Computed values

α-cristobalite SiO2(101) with 4.9 single silanols per nm², reaction O-SiH(OH)2* + H2O → O-Si(OH)3* + H2 (co-reactant's ligand exchange; following O-H* + SiH(NMe2)3 → O-SiH(NMe2)2* + HNMe2 and then O-SiH(NMe2)2* + H2O → O-SiH(NMe2)(OH)* + HNMe2 and then O-SiH(NMe2)(OH)* + H2O → O-SiH(OH)2* + HNMe2; the grafted Si is bonded to one O of the surface), 1.63 nm² cell
functional: r2SCAN+rVV10
remark: charges from the smooth valence density
Bader charge of the reacting Si atom at the transition state: 3.19 e

reaction Rh(acac)(cod)* → Rh(cyclo[CH2CH2CHCHCH2CHCHCH])(acac)* + H* on Rh(111) precovered with 5.1 O per nm², 1.57 nm² cell, acac: acetylacetonate, cod: 1,5-cyclooctadiene
functional: harmonic transition-state theory on r2SCAN+rVV10//rev-vdW-DF2
remark: the same calculation in rev-vdW-DF2 missed its lab check on clean surfaces' barriers; any barrier to entering the layer is left out; the slab's lower magnetic state isn't used; may be too fast, as any rise to the separated fragments isn't counted
log10 of the reaction probability per collision from the gas (300 °C, if the layer doesn't block it): 0.0

Si-terminated TaSi2(10-12) surface with one Si atom at 0.4 Å depth replaced by Nb
functional: r2SCAN+rVV10 on rescaled rev-vdW-DF2 geometries
remark: the same calculation in rev-vdW-DF2 missed its lab check on pure metals
substitution energy (Nb taken from solid Nb, Si returned to solid Si): 1.61 eV
segregation energy (from the like site 4.2 Å deep, negative if this site is favored): -0.29 eV

HCl adsorbate on the IrAl(110) slab with mixed Al–Ir termination and a pre-existing Cl adlayer of 7.8 atoms/nm², 1.02 nm² cell
functional: RPBE//rev-vdW-DF2
remark: the same calculation in rev-vdW-DF2 missed its lab check on clean surfaces
adsorption energy (negative if bound): 0.04 eV
change in adsorption energy from the clean surface (positive if weaker): 0.06 eV